formula  space group  measured  method  result
ScAgIn2  P4/mmm, no. 123  -  r2SCAN meta-GGA  density of states at the Fermi level 0.56 per eV per atom
TlZnBe3F9  P-6c2, no. 188  -  HSE06 hybrid DFT  computed smallest direct band-gap energy Eg,dir 6.53 eV; computed band gap with SOC 6.21 eV; computed Eg^dir (with SOC) 6.29 eV
Ba2NdRuO6  C2/m, no. 12  -  r2SCAN meta-GGA  average Bader charge of Ba 1.58 e; average Bader charge of Nd 2.14 e; average Bader charge of Ru 2.15 e; average Bader charge of O -1.24 e
Zr6CuIn2  P-62m, no. 189  -  r2SCAN meta-GGA  magnitude of CQ(In) 317 MHz; highest zero-field quadrupole resonance frequency of the In nuclei 52.9 MHz
MgHg  Pm-3m  band gap = 0 eV (B2, CsCl type, a metal, no gap)  r2SCAN meta-GGA  computed band gap with SOC 0.00 eV
Ti2VB2  P4/mbm  -  r2SCAN meta-GGA  net magnetization 0.00 Bohr magnetons per atom
NiIrCuGa  F-43m, no. 216  -  r2SCAN meta-GGA  density of states at the Fermi level 0.42 per eV per atom
In2VBr5  Fmm2, no. 42  -  HSE06 hybrid DFT  computed smallest direct band-gap energy Eg,dir 2.22 eV
LaScAs2  R-3m, no. 166  -  r2SCAN meta-GGA  La 5d partial density of states at the Fermi level per eV per La atom 0.10; La 4f partial density of states at the Fermi level per eV per La atom 0.023; Sc 3d partial density of states at the Fermi level per eV per Sc atom 0.075; As 4s partial density of states at the Fermi level per eV per As atom 0.00; As 4p partial density of states at the Fermi level per eV per As atom 0.070
Ti5Ga3O  P63/mcm  -  r2SCAN meta-GGA  volume per atom 14.4 A^3/atom
SrLa5Te8  I-4, no. 82  -  r2SCAN+rVV10  minimum lanthanum–tellurium bond distance d_min 3.25 Å; minimum strontium–tellurium bond distance d_min 3.29 Å
TbAsS  Pnma, no. 62  -  r2SCAN meta-GGA  occupation n_5d per Tb atom 1.9; occupation n_4s per As atom 1.7; DOS-weighted average of E − EF over occupied As 4s states -10.94 eV; occupation n_4p per As atom 3.4; occupation n_3p per S atom 4.7; DOS-weighted average of E − EF over occupied S 3p states -3.29 eV
IrCu4Zn3  Immm, no. 71  -  r2SCAN meta-GGA  real part of the dielectric constant at a wavelength of 633 nm -7.6; Im(ε) at 633 nm 18
Ni7CuZn4  P-1, no. 2  -  r2SCAN meta-GGA  average Bader charge of Ni -0.14 e; average Bader charge of Cu -0.01 e; average Bader charge of Zn 0.25 e
V2Si4O11  P-1, no. 2  -  HSE06 hybrid DFT  computed band gap Eg 3.32 eV
SrBOF3  P21/c  -  r2SCAN shifted to the HSE06 gap  RI (long-wavelength limit) 1.51; electronic contribution to the dielectric constant 2.28; optical constant n at 589 nm 1.52; double refraction at long wavelengths 0.010; double refraction for 589 nm light 0.010; Abbe coefficient 110